- a-Si3N4 with 4.3 NH2/nm² and 4.3 NH/nm², reaction N-H* + MoO2Cl2 → N-MoO2Cl* + HCl at a full inhibitor layer of pivalic acid (bound by tBuCOOH + NH2* → C5H9O2* + NH3; 3.4 per nm²), less one molecule per cell,, 1.16 nm² cell, gas at 10 Pa: transition-state theory on HSE06-D3(BJ)//r2SCAN+rVV10 (remark: not checked against measurements; its edge-sharing tetrahedra may be unusually reactive; one patch of a glass that a learned potential made; the slab has a lower form; with estimated vibrations) log10(r_net / s⁻¹) per site at 250 °C, competing reactions neglected -4.2, log10(r_net / s⁻¹) per site at 400 °C, competing reactions neglected -3.7, log10(r_net / s⁻¹) per site at 550 °C, competing reactions neglected -3.3